Simulation summary

HISS gives O_i near the SiO₂/4H-SiC(112̄0) interface (0.8 Å into the amorphous SiO2 from interface 1, bonded to 2 Si at charge 0, bonded to 2 Si at charge -2) (remark: one site in one model; includes a wider rearrangement of the stack; the defect moves or rebonds away from this site; not converged with the cell's size; its depth differs with its charge; the same calculation in HSE06 missed its lab check) a transition level above valence band of 4H-SiC (0/-2) of 2.60 eV.